DFT results

With HSE06 ΔSCF on r2SCAN geometries, we obtain for a Zn atom (neighbours O at 1.94, 2.00 and 2.01 Å; H at 1.74 Å; nearest metal Zn at 2.74 Å; 1.74 Å from the defect) at an O vacancy holding one H (charge +1; as H on metal; the missing O was bonded to 2 In and 1 Zn; nearest metals Zn at 2.0 Å, In at 2.1 Å, In at 2.5 Å, Zn at 2.8 Å and Zn at 3.2 Å) in amorphous In-Zn oxide (In:Zn = 1:5) (remark: not checked against measurements; a learned potential made the glass; without the cell's charged background, about 0.2 eV higher per unit of positive charge) a Zn 2p core-level binding energy shift relative to the Zn average in the defect-free film of 0.27 eV.
Calculations on interstitial Se in zinc-blende ZnSe (F-43m) (charge 0, atom: Zn with 4 Se at 2.42 to 2.49 Å, 2.5 Å from the defect) with HSE06 ΔSCF on r2SCAN geometries (remark: such values missed their lab check, which had only other elements) yield an E_B(Zn 2p) − E_B(Zn 2p, perfect crystal) of -0.08 eV.
With r2SCAN ΔSCF, we obtain for a H interstitial defect next to a Zn atom occupying a Ga lattice site (Hᵢ–Zn_Ga) in ZB gallium arsenide (charge 0, atom: Zn with 1 H at 1.87 Å and 3 As at 2.38 to 2.39 Å, part of the defect) (remark: such values missed their lab check, which had only other elements; one k-point can split like atoms by about 0.3 eV) a ΔE_B(Zn 2p) relative to Zn_Ga (q = -1) of 0.77 eV, an initial-state contribution to the Zn 2p core-level shift relative to substitutional Zn on the Ga site in charge state -1 of 0.75 eV and a Zn 2p XPS shift due to final-state effects (referenced to zinc substituting for gallium in the -1 charge state) of 0.02 eV.
Calculations on a Zn atom (neighbours O at 1.92, 1.96, 2.06, 2.23 and 2.23 Å; nearest metal Ga at 2.92 Å) in amorphous 3:1:1 indium-gallium-zinc oxide (quenched, defect-free, sample ID 7) with HSE06 ΔSCF on r2SCAN geometries (remark: not checked against measurements; a learned potential made the glass) yield a Zn 2p core-level binding energy shift relative to the Zn average in the defect-free film of 0.33 eV.
Calculations on a Zn atom (neighbours O at 1.94, 1.98 and 2.14 Å; H at 1.62 Å; nearest metal Zn at 2.93 Å; 1.62 Å from the defect) at an O vacancy holding one H (charge -1; as H on metal; the missing O was bonded to 1 Ga and 2 Zn; nearest metals Ga at 1.6 Å, Zn at 1.7 Å, Zn at 2.3 Å, Zn at 3.1 Å and Zn at 3.2 Å) in amorphous 1:1:4 indium-gallium-zinc oxide with LAK ΔSCF on r2SCAN geometries (remark: not checked against measurements; a learned potential made the glass; metals trap two of the electrons, and in HSE06 such forms are almost never as stable as charge +1; without the cell's charged background, about 0.2 eV higher per unit of positive charge) yield a Zn 2p core-level binding energy shift relative to the Zn average in the defect-free film of 0.15 eV.
With HSE06 ΔSCF on r2SCAN geometries, we obtain for a Zn atom (with a share of the trapped electrons; neighbours O at 1.92, 1.96 and 2.11 Å; nearest metal Ga at 2.42 Å; 2.41 Å from the defect) at interstitial H (charge -1; as a hydroxyl; nearest metals Zn at 2.4 Å, Zn at 2.5 Å, Ga at 2.6 Å, Ga at 2.7 Å and Zn at 2.7 Å) in a-GaZnO (Ga:Zn = 1:1) (remark: not checked against measurements; a learned potential made the glass; metals trap two of the electrons; includes a lasting rearrangement of the glass; without the cell's charged background, about 0.2 eV higher per unit of positive charge) a Zn 2p core-level binding energy shift relative to the Zn average in the defect-free film of -0.47 eV.
With r2SCAN ΔSCF, we obtain for a Zn atom (with a share of the trapped electrons; neighbours O at 1.98, 2.09 and 2.12 Å; nearest metal Zn at 2.55 Å; 1.58 Å from the defect) at an O vacancy (charge 0; the missing O was bonded to 1 In, 1 Ga and 2 Zn; nearest metals Zn at 1.6 Å, Zn at 1.7 Å, In at 2.2 Å, Ga at 2.4 Å and Zn at 2.8 Å) in amorphous In-Ga-Zn oxide (In:Ga:Zn = 1:3:6) (remark: not checked against measurements; a learned potential made the glass) a Zn 2p core-level binding energy shift relative to the Zn average in the defect-free film of -0.05 eV.
Calculations on a Zn atom (with a share of the trapped electrons; neighbours O at 1.89, 1.90 and 2.01 Å; nearest metal In at 2.73 Å; 2.32 Å from the defect) at interstitial H (charge -1; as a hydroxyl; nearest metals Zn at 2.3 Å, Zn at 2.4 Å, Zn at 2.7 Å, In at 2.7 Å and In at 3.0 Å) in a-InZnO (In:Zn = 2:1) with r2SCAN ΔSCF (remark: not checked against measurements; a learned potential made the glass; it may ionize in a larger cell; metals trap two of the electrons, and in HSE06 such forms are almost never as stable as charge +1; without the cell's charged background, about 0.2 eV higher per unit of positive charge) yield a Zn 2p core-level binding energy shift relative to the Zn average in the defect-free film of -0.43 eV.
With HSE06 ΔSCF on r2SCAN geometries, we obtain for the nearest metal to an H on metal at interstitial H (charge -1) in amorphous In-Ga-Zn oxide (In:Ga:Zn = 3:2:1) (remark: not checked against measurements; a learned potential made the glass; without the cell's charged background, about 0.2 eV higher per unit of positive charge; some sites include a lasting rearrangement of the glass; most sites probably have a lower form) a lowest Zn 2p chemical shift from the mean zinc binding energy in the defect-free film (7 sites where the atom is zinc) of -0.42 eV and a XPS binding-energy shift of Zn 2p from the zinc average in the defect-free film (highest value among 7 sites where the probed atom is Zn) of 0.26 eV.
Calculations on Na on Cu's site next to Zn on Cu's site in Cu2O (Pn-3m) (charge -1, atom: Zn with 2 O at 2.05 Å and 4 Cu at 2.44 to 2.62 Å, part of the defect) with r2SCAN ΔSCF (remark: such values missed their lab check, which had only other elements; less sure, as charge may have moved towards the hole) yield a ΔE_B(Zn 2p) relative to Zn_Cu (q = +1) of -2.22 eV and a Zn 2p XPS shift due to final-state effects (referenced to zinc substituting for copper in the +1 charge state) of -0.17 eV.
Calculations on a Zn atom (neighbours O at 1.95, 2.00 and 2.07 Å; H at 1.65 Å; nearest metal In at 3.10 Å; 1.65 Å from the defect) at an O vacancy holding two H (charge 0; as two H on metals; the missing O was bonded to 2 In and 1 Zn; nearest metals Zn at 2.0 Å, In at 2.2 Å, In at 2.5 Å, Zn at 2.7 Å and In at 3.5 Å) in a-InZnO (In:Zn = 5:1) with HSE06 ΔSCF on r2SCAN geometries (remark: not checked against measurements; a learned potential made the glass; includes a lasting rearrangement of the glass) yield a Zn 2p core-level binding energy shift relative to the Zn average in the defect-free film of 0.24 eV.
Calculations on Ga on Al's site next to Zn on Al's site in α-Al2O3 (R-3c) (charge -1, atom: Zn with 6 O at 1.94 to 2.19 Å, part of the defect) with PBEsol ΔSCF on r2SCAN geometries (remark: such values missed their lab check, which had only other elements) yield a ΔE_B(Zn 2p) relative to Zn_Al (q = -1) of 0.00 eV.